the reactant complex of the gas-phase reaction HfCp2Cl2 + Si(OSiH3)3 → HfCp2Cl + SiCl(OSiH3)3 (doublet; second reactant: a molecular model of an E′ centre, which is a threefold Si with an unpaired electron; surface modeled: silica) was studied in ωB97X-D3(BJ), where its d(Hf–Cl) for the bond broken by the reaction equals 2.48 Å, its Hf-Cl Mayer bond order (bond broken by the reaction) equals 0.83, its Si-Cl bond distance (bond that forms during the reaction) equals 2.95 Å and its Si-Cl Mayer bond order (bond formed by the reaction) equals 0.12.
Within ωB97X-D3(BJ), the gas-phase protonolysis TS for HfCl$_4$ + PH$_3$ → Hf(PH$_2$)Cl$_3$ + HCl (singlet-state reaction) is found to have a Hf···Cl separation in the bond undergoing cleavage of 2.72 Å, a Mayer bond order of the scissile hafnium–chlorine bond of 0.43, a H···P separation in the bond undergoing cleavage of 1.84 Å, a Mayer bond order of the scissile hydrogen–phosphorus bond of 0.34, a bond-forming Hf···P distance of 2.64 Å and a MBO of the forming Hf–P bond of 0.82.